Calculated properties

rev-vdW-DF2 gives the reaction Al(acac)(CH3)* → Al(CH3)* + acac* on Al/Cu-terminated η2-CuAl(001) (axes b < c < a) (acac: acetylacetonate) (remark: this method missed its lab check) an activation barrier from the adsorbed reactant of 1.76 eV.

r²SCAN gives an O atom (bonded to 4 In and 1 Zn; to 3 In and 1 Zn without the defect; 3.10 Å from the defect) at an O vacancy holding two H (charge +2; as one H on metal and a hydroxyl; the missing O was bonded to 4 In; nearest metals In at 2.1 Å, In at 2.3 Å, In at 2.3 Å, In at 2.6 Å and Ga at 3.5 Å) in amorphous indium gallium zinc oxide with an atomic ratio of In:Ga:Zn = 3:1:2 (remark: not checked against measurements; a learned potential made the glass; without the cell's charged background, about 0.2 eV higher per unit of positive charge; with the core hole its sign may differ) an initial-state O 1s binding-energy shift (relative to its element's mean in the defect-free film) of 0.00 eV and an initial-state O 1s binding-energy shift (relative to the same atom without the defect) of 0.15 eV.

r2SCAN+rVV10 predicts that a surface Hf atom (bonded to 5 O, and to C of the adsorbate; 1.8 Å below the adsorbate-free surface's top heavy atom) beside intact adsorbed CH2 on hydroxylated monoclinic HfO₂(-111) surface (2.3 terminal OH/nm², 2.3 bridging OH/nm²) (at a coverage of 0.76/nm²) (remark: at best metastable, as a reacted form is lower; a bond of the surface opens) has a shortest bond length Hf-O of 2.03 Å, a longest bond length Hf-O of 2.25 Å and a bond length Hf-C (to the adsorbate) of 2.26 Å.

optB88-vdW//rev-vdW-DF2 gives the reaction SiH3Cl* → SiH2Cl* + H* on Si-terminated tetragonal MoSi2(112) precovered with 19.4 Mo per nm² (1.24 nm² cell) (remark: the same calculation in rev-vdW-DF2 missed its lab check on clean surfaces' barriers; the path may rise further; only an estimate, as no saddle converged) an energy of the transition state relative to the gas-phase reactant of -0.73 eV.

HSE06 on r2SCAN geometries gives an O atom (bonded to 2 In and 2 Ga; to 2 In and 1 Ga without the defect; 2.59 Å from the defect) at interstitial H (charge -1; as H on metal; nearest metals Ga at 1.8 Å, In at 1.9 Å, Ga at 2.6 Å, In at 2.8 Å and Zn at 3.5 Å) in a-InGaZnO₄ (cooling rate 3 K/ps) (remark: such values missed their lab check; a learned potential made the glass; usually not the lowest form at this charge; includes a lasting rearrangement of the glass) a quadrupole coupling C_Q of ¹⁷O of -2.49 MHz.

HISS gives Ga on Hf's site near the interface of amorphous HfO2 on amorphous InGa3Zn2O8 (6.1 Å into the amorphous HfO2 from interface 1, at a site bonded to 7 O) (remark: one site in one model; a metastable level in HSE06; includes a wider rearrangement of the stack; involves a charge at which the stack's own anions bond to each other; the same calculation in HSE06 missed its lab check) a transition level above valence band of amorphous InGa3Zn2O8 (+1/0) of 2.59 eV.

r2SCAN+rVV10 on rev-vdW-DF2 geometries gives an ordered monolayer of the aminosilane C15H35NOSi (O-H* + R-SiMe2(NMe2) → O-SiMe2R* + HNMe2, R = 11-hydroxyundecyl) on OH-terminated 4H-SiC(0001), one OH per outermost Si atom (3.05 molecules/nm², 1 per cell) (remark: not checked against measurements; on the hexagonally stacked one of this polytype's two terraces) a reaction energy per molecule (from the uncoated surface and the gas, negative if favourable) of -0.99 eV.

PBEsol on r2SCAN geometries gives W interstitial in hydrogenated amorphous silicon carbonitride (a-SiCN:H, 21 at.% H) (in charge state +1, EF = (E_VBM + E_CBM)/2, averaged over the most favourable site per cell) (remark: not checked against measurements; the glass is a bond-switching model; the guest binds to a flaw of the glass in some cells; the glass settled further in some cells) a solution energy (against bulk W) of 1.90 eV and a solution energy (against a free W atom) of -7.24 eV.

r²SCAN gives interstitial nitrogen (Nᵢ) in c-indium sesquioxide (total magnetic moment 1 μB for q = +2 and 2 μB for q = +1) (remark: one vibration describes it poorly; the carrier changes its orbital on the way; from an extrapolated curve; such barriers missed their lab check, and real ones can be far lower) a Marcus capture barrier (electron capture at charge +2) of 0.46 eV.

GGA-PBEsol gives diffusion of the pair of substitutional Si and a vacancy on Al sites along the (211) twin boundary in θ-CuAl2 (remark: not checked against measurements; a lower path may exist) a migration barrier (along [01-1]) of 0.82 eV, a migration barrier (in the plane, perpendicular to [01-1]) of 0.82 eV, a migration barrier in the easiest direction minus the bulk's of 0.04 eV and a migration barrier in the easiest direction minus the bulk's, plus the segregation energy of -0.55 eV.

B3LYP-D4/C-PCM gives the 2nd TS of Si-O scission in SiO₂ wet etching (etchant HF, water solvent, cluster model Si(OH)₃-OSi(OH)₃) (no further explicit waters, etchant at 1 mol/L, associative path; at this point: Si-O breaks and H transfer) a Si-O distance (bond to the leaving group) of 2.543 Å and a magnitude of the imaginary frequency of 96 cm-1.

a mean-field microkinetic model on r2SCAN+rVV10//rev-vdW-DF2 (worse than guessing on published processes) predicts that thermal ALD of NiAl on Al-terminated NiAl(100) from Ni(EtCp)2, then AlH3(N(CH3)3) (doses: 10 Pa for 2 s then 100 Pa for 10 s, with 5 s purges) (remark: this model missed its lab check; the model has no sink for the precursor's carbon, so any that stays limits growth; the cycles deposit an excess of the co-reactant's metal; the co-reactant alone keeps depositing its own metal) has a net Al growth per cycle (100 °C) of 1.3 atoms/nm² and a net Ni growth per cycle (100 °C) of 0.012 atoms/nm².

r²SCAN predicts that 4H-SiC (P63mc) with Be on 6.25% of the C sites (3.0×10²¹ cm⁻³) (periodic array of neutral dopants, site beside 4 Si (quasi-cubic), at the undoped r2SCAN lattice, site symmetry 3m, no spin-orbit coupling) (remark: not checked against measurements; another form is close in energy, and other methods may prefer it; one dopant per cell can't show mixed charge states) has a number of free carriers per dopant in the host's bands of 0.00.

HSE06+D3(BJ) predicts that V_O near the interface of amorphous HfO₂ deposited on monolayer WS₂ (a-HfO₂ side, 3.0 Å from interface 2, site with 4 Hf nearest neighbors) (remark: one site in one model; shallow levels aren't counted; a nearby site is lower; a lower state of another sort isn't counted; a lower structure may be missing) has a stable charge across the gap of monolayer WS2 of 2 e.

r2SCAN on rescaled PBEsol geometries predicts that a freestanding NW (wire axis ∥ [110], D = 0.46 nm) of nickel in Fm-3m, no. 225 (4 atoms per unit cell, T = 300 K, transport along the wire axis) (remark: not checked against measurements) has a ballistic conductance (Fermi level shifted by -0.2 eV) of 3.05 G₀, a ballistic conductance (Fermi level shifted by -0.1 eV) of 2.54 G₀, a ballistic conductance (Fermi level shifted by +0.1 eV) of 2.87 G₀ and a ballistic conductance (Fermi level shifted by +0.2 eV) of 3.01 G₀.

PBEsol on HSE06 geometries gives Cl on O's site next to Ga on Al's site in alpha-Al2O3 in R-3c (charge 0, spin 1/2, about C1 symmetry, nucleus: O with 3 Al at 1.81 to 1.91 Å, 2.47 Å from the atom with the most spin) (remark: this charge is never the stable one; the sign means little, as η is near 1) a quadrupole coupling eQVzz/h of ¹⁷O of 2.47 MHz.

r²SCAN gives P-4m2 Si₃Ge with 1.04% of the Si atoms replaced by P (3.8×10²⁰ cm⁻³) (ordered alloy, neutral dopants repeated periodically, site with 4 Si neighbors, r2SCAN lattice constants of the undoped host, site symmetry -42m, SOC neglected) (remark: the same calculation in HSE06 missed its lab check; another form is close in energy, and other methods may prefer it) a calculated change in the band gap (undoped host with as many electrons in jellium) of 0.000 eV.

r²SCAN predicts that an In atom (bonded to 6 O at 2.12 to 2.34 Å) in amorphous indium gallium zinc oxide with an atomic ratio of In:Ga:Zn = 1:4:1 (defect-free quenched configuration #3) (remark: such values missed their lab check, which had only other elements; a learned potential made the glass) has a quadrupole coupling C_Q of ¹¹⁵In of 177 MHz and a field-gradient asymmetry η of 0.74.

r2SCAN on r2SCAN+rVV10 geometries predicts that the reaction Si-O + HF → Si-F + H-O of one molecule with one Si-O bond in amorphous La2Si2O7 (at one 1.66 Å bond picked as typical, with the attacked Si bonded to 4 O, and the leaving O to 2 Si at an angle of 118° to the bond) (remark: barely checked against measurements; a learned potential made the glass; other bonds change too; probably about 0.2 eV too low, to judge by coupled cluster on molecules; the search is unsure in glasses with a metal; the highest of 2 saddles; the attacked bond doesn't fully break) has a transition-state energy (relative to the free gas and the empty glass) of 0.75 eV.

HSE predicts that N on O's site near the interface of amorphous Al2O3 on amorphous InGaZnO4 (6.6 Å into the amorphous InGaZnO4 from interface 2, at a site bonded to 2 Ga + 1 In + 1 Zn) (remark: one site in one model; its depth differs with its charge) has a net spin moment (charge state +1) of 0.00 μB, a length of the N atom's shortest bond, to O (charge state +1) of 1.477 Å and an intrinsic atomic orbital (IAO) charge of the N atom (charge state +1) of -0.74 e.

GGA-PBEsol gives the band of the antisymmetric C-H stretch of CH3 bonded to N (the lower in wavenumber of 2 such; 6 modes per cell) at the reacting site after the step O-H* + HfCp(NMe2)3 → O-Hf(NMe2)3* + CpH on α-cristobalite SiO₂(101) surface with 4.9 single silanol groups per nm² (1.6 nm² surface cell) (remark: not checked against measurements; the product may have lower forms; rough, from few k-points) an infrared intensity (per cell, summed over both in-plane directions) of 130 km/mol.

r²SCAN gives zirconium mononitride in Fm-3m, no. 225 (compression ∥ [110], all other σij = 0) (remark: past the first instability in r2SCAN) a volume change (at 22% compressive strain) of -11.5 %, a volume change (at 24% compressive strain) of -12.5 %, a volume change (at 26% compressive strain) of -12.8 %, a volume change (at 28% compressive strain) of -13.2 %, a volume change (at 28.5% compressive strain) of -12.9 % and a volume change (at 29% compressive strain) of -13.1 %.

PBEsol on rescaled r2SCAN geometries gives a suspended (101)-oriented film, 0.78 nm in thickness, of ditantalum silicide in I4/mcm, no. 140 (atomic layers: 12, termination: Ta on Si (both surfaces), as-cut outer layer spacing: 0.34 Å) (remark: this method missed its lab check on elements' work functions) a work function of 4.13 eV.

r2SCAN molecular dynamics gives the recoil ejection of H from the surface of clean Si(100)-p(2×2) buckled-dimer surface after addition of 3.4 HCl per nm² (single recoil event of 3.722 eV, H knocked outward at 0° to the surface normal, starting 0.52 Å below the highest atom, 1 H-Si bond to the substrate, 1.18 nm² supercell at 0 K) a kinetic energy of the H along the normal (at 2.13 fs) of 2.61 eV, a kinetic energy of the H along the normal (at 4.94 fs) of 1.17 eV, a kinetic energy of the H along the normal (at 9.17 fs) of 0.50 eV and a kinetic energy of the H along the normal (at 15.22 fs) of 0.24 eV.

HSE06 ΔSCF on r2SCAN geometries predicts that a substitutional vanadium dopant in diamond (carbon) (charge +1, atom: C with 3 C at 1.54 Å and 1 V at 2.07 Å, 2.1 Å from the defect) (remark: such values missed their lab check; one k-point can split like atoms by about 0.3 eV) has a core-level C 1s binding-energy shift (relative to the perfect crystal) of -0.60 eV.

PBEsol ΔSCF on r2SCAN geometries gives an O atom (bonded to 5 Al at 1.97 to 2.13 Å; 4.7 Å into the amorphous Al2O3 from the electrode's outer plane) in a stack of amorphous Al₂O₃ film between (111)-oriented platinum electrodes (remark: atoms' shifts narrowly missed their lab check; one small model of the interface; the shift's zero is unsure by a few tenths of an eV) a core-level O 1s binding-energy shift (relative to the mean line 3 to 5.5 Å from the metal in the amorphous Al2O3) of 0.29 eV, an initial-state part of the O 1s shift (relative to the mean line 3 to 5.5 Å from the metal in the amorphous Al2O3) of 0.65 eV and a final-state (screening) part of the O 1s shift (relative to the mean line 3 to 5.5 Å from the metal in the amorphous Al2O3) of -0.36 eV.

DFT-LDA predicts that Na and B co-doped wurtzite ZnO (25% and 25% of cation sites, respectively) (cell and ions relaxed to zero stress, single Zn₂₄Na₁₂B₁₂O₄₈ SQS cell) (remark: the same calculation in r2SCAN+rVV10 missed its lab check) has an optical permittivity perpendicular to c of 3.56 and an optical permittivity along c of 3.55.

ωB97X-D3(BJ) gives gaseous AsMe2(NEt2) (name: (diethylamino)dimethylarsine) a Hirshfeld charge on the As atom of 0.22 e, a least positive Hirshfeld charge on one methyl ligand of -0.06 e, a most positive Hirshfeld charge on one methyl ligand of -0.05 e and a Hirshfeld charge on the diethylamido ligand of -0.11 e.

harmonic transition-state theory on optB88-vdW//rev-vdW-DF2 predicts that the reaction CH₃CHCH* → CH₃CCH* + H* on Al-terminated D023-ZrAl₃(110) (remark: the same calculation in rev-vdW-DF2 missed its lab check on barriers) has a log10 of the forward rate constant in s⁻¹ (200 °C) of 3.4, a log10 of the forward rate constant in s⁻¹ (300 °C) of 5.0, a log10 of the forward rate constant in s⁻¹ (400 °C) of 6.1 and a log10 of the backward rate constant in s⁻¹ (300 °C, per site at unit coverages) of 3.7.

HSE06+D3(BJ)//r2SCAN+rVV10 gives a cluster of 6 Cu atoms on adsorbate-free Ge(100) in the p(2×2) buckled-dimer reconstruction (most stable structure located, not reacted with the substrate) (remark: the same calculation in r2SCAN+rVV10 missed its lab check; an atom lies within the surface; includes a change of depth between the clusters; rests on an intact structure that is metastable against reacting with the surface) an energy to split into adsorbed clusters of 4 and 2 atoms of 0.05 eV.

DD-RSH-CAM predicts that gallium-site molybdenum (MoGa) in luzonite-type Ga₃AlAs₄ (atomically ordered alloy) has a zero phonon line (electron capture at charge +1) of 1.05 eV, a relaxation energy (electron capture at charge +1) of 0.21 eV, a mean phonon energy (electron capture at charge +1) of 23 meV, a lower bound on the Huang Rhys factor (electron capture at charge +1) of 9.1, a classical barrier to nonradiative capture (electron capture at charge +1) of 0.87 eV and an emission peak if radiative (electron capture at charge +1) of 0.85 eV.

TASK on r2SCAN+rVV10 geometries predicts that a shorted capacitor of polar (Pca21) Hf0.5Zr0.5O2 (001) between Ti-ended TiN(111) electrodes (8 cation planes thick, ordered alloy, rock-salt TiN strained to fit the film, abrupt single-domain model, polarization counted from cubic fluorite, with Pt in place of the metal of the electrode's first plane at its top interface, polarized toward the top interface) (remark: the same calculation in HSE06 missed its lab check; an electrode reconstructed) has an electron barrier (interface that the polarization points away from) of 1.41 eV, an electron barrier (interface that the polarization points toward) of 3.30 eV, a hole barrier (interface that the polarization points away from) of 3.97 eV and a hole barrier (interface that the polarization points toward) of 2.08 eV.